Simulation summary

According to r²SCAN, Pd2Cu5Be5 (P4/mmm) has a magnetic moment of 0.00 μ_B/atom.
According to r²SCAN+U, IrV7O16 (Cmmm) has a magnetic moment of 0.32 μ_B/atom.
At the r²SCAN level, Sm₃O₃(AsO₄) (P2₁/c) (remark: 4f moments left out) shows a magnetic moment of 0.00 μ_B/atom.
According to r²SCAN, Bi₂Ti₂O₇ (P3₁) has a magnetic moment of 0.00 μ_B/atom.
According to r²SCAN, Al2SnO5 (Cmcm) has a magnetic moment of 0.00 μ_B/atom.
At the HSE06 level, Pb₂O₃ (P2₁/c) shows a magnetic moment of 0.00 μ_B/atom.
At the r²SCAN+rVV10 level, α-LiBO₂ shows a magnetic moment of 0.00 μ_B/atom.
At the HSE06 level, CaTiO₂ (P6₃/mmc) shows a magnetic moment of 0.00 μ_B/atom.
According to HSE06+D3, PF₃ (Pnma) has a magnetic moment of 0.00 μ_B/atom.
At the r²SCAN+rVV10 level, MgBi₂ (I4₁22) shows a magnetic moment of 0.00 μ_B/atom.
At the HSE06+D3 level, ZrBr₂ (P6₃/mmc) shows a magnetic moment of 0.00 μ_B/atom.
According to r²SCAN+rVV10, InSnSb₉ (R3m) has a magnetic moment of 0.00 μ_B/atom.